Within r2SCAN meta-GGA, Ti5NbNi6Ag3 in Cm (far pair) is found to have a density of states within about 0.4 eV of the Fermi level of 0.771 states/eV per atom. A germanium-for-silicon substitution in epsilon-FeSi-type NiSi (site fraction 1/16) was studied in DFT-LDA, where its density of states within about 0.4 eV of the Fermi level equals 0.371 states/eV per atom. Within HSE12s, ScPd₈ in #12 is found to have a density of states within about 0.4 eV of the Fermi level of 0.691 states/eV per atom. A palladium-for-gold substitution in Y₂Rh₃Au in #166 (site fraction 1/4) was studied in GGA-PBEsol, where its density of states within about 0.4 eV of the Fermi level equals 0.774 states/eV per atom. YNiP in #194 was studied in SOGGA11, where its density of states within about 0.4 eV of the Fermi level equals 0.480 states/eV per atom. Within GGA-PBEsol, a neutral nickel vacancy (next to 6 Ni and 6 Rh) in Rh₃Ni₅ in #119 (32-atom simulation cell) is found to have a density of states within about 0.4 eV of the Fermi level of 1.654 states/eV per atom, a spin polarisation near the Fermi level of -19.35 %, a net spin moment of the cell of 15.86 μB and a largest spin moment on one atom of 0.731 μB. Within WC, Ta₅WCN₅ in #6 is found to have a density of states within about 0.4 eV of the Fermi level of 0.163 states/eV per atom. Cd substituting for Cu in Pt4Cu in C2/m (1 in 6) was studied in GGA-PBEsol (remark: doubtful: the average over energy may be far from the value at the Fermi level itself, and can even change the other way), where its density of states within about 0.4 eV of the Fermi level equals 1.085 states/eV per atom.